DFT results

formula	space group	method	remark	result
Fe2Ge	P-62m	r2SCAN	-	log moment slope with log volume 0.59; hydrostatic bulk modulus 159 GPa
K2MnO7P2	P2_1/c	r²SCAN+U shifted to the HSE06 gap	-	refractive index at 589 nm (perpendicular to the ab plane) 1.61; refractive index at 589 nm (along b) 1.63; refractive index at 589 nm (along a) 1.63
AgGa3Hf2	Cm	r2SCAN	metallic, and in good metals electrons carry most of the heat	bulk over shear modulus 2.43; longitudinal sound speed 4.27 km/s; transverse sound speed 2.20 km/s; mean sound speed 2.46 km/s; Debye temperature 283 K; minimum lattice thermal conductivity 0.72 W/(m K)
Ca2Ga3Pt4Si	P-4m2	r2SCAN	-	volume 18.3 Å³ per atom
Ca2N3Ta	Cmce	r2SCAN	-	formation energy -1.37 eV per atom
K3PaS8Tb3	R-3m	r²SCAN+rVV10	-	electron mass (in the ab plane) 0.83 m_e; electron mass (along c) 0.91 m_e
BGa6Ni10	P-31m	r2SCAN	-	interband ε2 (0.5 eV) 47; interband ε2 (0.75 eV) 28; interband ε2 (1 eV) 33; interband ε2 (1.25 eV) 30; interband ε2 (1.5 eV) 23; interband ε2 (2 eV) 15
Al2Ga2NiY	Cmcm	r2SCAN	-	bulk modulus 96 GPa
C6ScTi5	C2/m	r2SCAN	-	electrons per atom (filled shells, Sc 3d) 1.9; electrons per atom (filled shells, Ti 3d) 2.7; electrons per atom (filled shells, C 2p) 3.3; band centre from the Fermi level (filled shells, C 2p) -2.43 eV
Ba2O6PdPt	P-3m1	r2SCAN	-	nearest neighbours (Pd–O) 2.02 Å; nearest neighbours (Pt–O) 2.03 Å; nearest neighbours (Ba–O) 2.85 Å
BiCu3Se3	R-3	r2SCAN	-	nearest neighbours (Cu–Se) 2.43 Å; nearest neighbours (Bi–Se) 2.91 Å
Ni2VGa	I4/mmm	r2SCAN	-	interband ε2 (0.5 eV) 70; interband ε2 (0.75 eV) 47; interband ε2 (1 eV) 34; interband ε2 (1.25 eV) 22; interband ε2 (1.5 eV) 17; interband ε2 (2 eV) 20